AlZn₄ (space group Cmmm)
functional: DFT-PBEsol
volume per atom: 16 Å^3/atom

RhZn2Al (space group I-4m2)
functional: DFT-r2SCAN
ΔHf: -0.5 eV atom⁻¹

As₂SSe₂ (space group R3̄m)
functional: rVV10
remark: doubtful: the gap is so narrow that the bands may be inverted
harmonic mean of the directional hole effective masses: 0.201 m₀

Cd₂KCsAs₂ (space group P4mm)
functional: WC
ΔHf: -0.5 eV atom⁻¹

ordered Hf₀.₅Zr₁.₅P (space group I4mm), in the unit cell of HfTi₃P₂
functional: DFT-PBEsol
basal-plane resistivity due to electron-phonon scattering at 300 K: 17.18 μΩ·cm
300 K lattice-scattering resistivity along c: 25.73 μΩ·cm
electron-phonon mass enhancement parameter λ: 0.447
electronic mean free path at T = 300 K: 6.800 nm

Li2Zn3Al (space group R-3m)
functional: DFT-r2SCAN
calculated bandgap: 0.0 eV

SnAlAgS₄ (space group I4̄)
functional: PET-OMat-S (machine-learned potential)
volume per atom: 25 Å^3/atom

MgHfO3 (space group R3c), on the lattice of MgTiO3
functional: r2SCANh
calculated bandgap: 7.0 eV